Calculated properties

IrRhCo₂(100) surface [I4̄m2] (5.4 Å thick film) was studied in PET-OMat-S (machine-learned potential), where its γ_surf equals 2.56 J/m^2.

Ca₂Zn₄AlGe₃ [P4̄m2] was studied in BEEF-vdW, where its DOS within ~0.4 eV of EF equals 0.200 states/eV per atom.

Within HSE06 hybrid DFT, an Ag-for-Mo substitution (Ag_Mo) (site 1 of 2) in delta-MoN [P6₃mc] (substituted fraction x = 1/16) is found to have a ΔE_sub of 4.66 eV.

LaZrCu(001) surface [Cmcm] (9.9 Å thick film) was studied in SOGGA, where its vacuum work function equals 3.34 eV.

Pd₃Au(100) surface [I4/mmm] (3.9 Å thick film) was studied in v2-sregTM, where its DOS within ~0.2 eV of EF equals 1.907 states/eV per atom.

A Cd-for-Zn substitution (Cd_Zn) (5-fold site) in La₂Zn₃AlGe₄ [P4̄m2] (8.33% Cd doping) was studied in DFT (PBEsol), where its unit-cell parameter a equals 4.517 Å, its lattice parameter c equals 9.753 Å, its doped-site bond distance d_avg, averaged over the 5 nearest neighbours equals 2.656 Å and its volume change per atom equals 1.276 %.

A P-for-Sb substitution (P_Sb) in Ga₄GeSb₂Te [I4̄2m] (substituted fraction x = 1/10) was studied in r2SCANh, where its calculated widest DOS gap near the Fermi level EF equals 1.113 eV and its calculated HOMO-LUMO gap equals 1.113 eV.

TiRhPtZn(100) surface [I4̄m2] (4.0 Å thick film) was studied in AM05, where its vacuum work function equals 4.44 eV.

SrPdO₃ [Cmcm] was studied in DD-r2SCANH, where its calculated electronic band gap equals 1.68 eV.

Within MACE-MPA-0 (machine-learned potential), Cu₄Cd₂HfSnS₈ [Amm2] is found to have a vt (polycrystal) of 2.001 km/s and a Debye temperature ΘD from the average sound velocity of 240.2 K.

Within PBEsol+DMFT, WV₂O₆ [P4₂/mnm] is found to have a largest screened d-shell local moment in the paramagnetic phase of 1.909 μ_B and a largest instantaneous d-electron local moment of 2.152 μ_B.

Sr4Mg3Ag [P4/mmm] was studied in DFT (PBEsol), where its DOS within ~0.2 eV of EF equals 0.795 states/eV per atom, its G_VRH equals 13.55 GPa, its isotropic Young's modulus in the Voigt–Reuss–Hill (VRH) scheme equals 34.13 GPa, its stiffness matrix element C11 equals 35.23 GPa, its stiffness matrix element C12 equals 17.40 GPa and its stiffness matrix element C13 equals 18.63 GPa.

Within LDA+U, NiSb₇Te₆ [Cm] (dopants far apart) (remark: doubtful: it includes the strain energy of another functional's geometry) is found to have a pair interaction energy (negative = attractive) of -0.558 eV.

Cs₃F₂Cl(112̄0) surface [P3̄m1] (11.0 Å thick film) was studied in DFT-LDA, where its calculated direct band gap equals 3.857 eV.

Within r2SCAN+D3(BJ), CuS2C2O6F6 [P-1] is found to have a magnetic moment per atom of 0.06 μ_B/atom.

An I-for-Se substitution (I_Se) (next to 3 Hf) in Hf₃TiSe₆Te₂ [P2/m] (substituted fraction x = 1/24) was studied in r2SCAN meta-GGA (remark: doubtful: it includes the strain energy of another functional's geometry), where its ΔE_sub equals 0.60 eV.

MnFe2Al3 [P4/mmm] was studied in r2SCAN meta-GGA (remark: doubtful: it relaxed to a cell whose proportions differ from the given one's by over 8%), where its stiffness matrix element C44 equals 43.68 GPa and its largest on-site spin moment equals 3.388 μ_B.

Pb substituting for Al (4-fold site) in Sr2Pt4Al3Si [C222] (1 in 9) was studied in r2SCAN-L (remark: doubtful: it includes the strain energy of another functional's geometry), where its ΔE_sub equals 1.62 eV.

Within HSE06 hybrid DFT, an Y-for-Mg substitution (Y_Mg) in MgAl₂O₄ spinel [Fd3̄m] (substituted fraction x = 1/8) (remark: doubtful) is found to have a cell spin magnetic moment of 0.000 μ_B and a largest on-site spin moment of 0.000 μ_B.

Within BEEF-vdW, the (010) surface of In5P2Sb3 [Immm] (5.8 Å film) (remark: doubtful: it includes the strain energy of another functional's geometry) is found to have a γ_surf of 0.26 J/m^2.

Within r2SCAN+rVV10, Bi4Se2S [C2/m] is found to have a DOS within ~0.4 eV of EF of 0.137 states/eV per atom.

Within PBEsol+D3(BJ), a two-dimensional structure of Sn₃S₄Se₂ [C2/m] (2L) is found to have a conduction band minimum below the vacuum level of 5.28 eV.

Within MS-PBEl, MoWTi₄Al₆ [Cm] is found to have a DOS within ~0.4 eV of EF of 0.707 states/eV per atom.

Within DFT-LDA, the (100) surface of CaAg2GaS4 [I-42m] (6.8 Å film) is found to have a DOS within ~0.2 eV of EF of 0.602 states/eV per atom.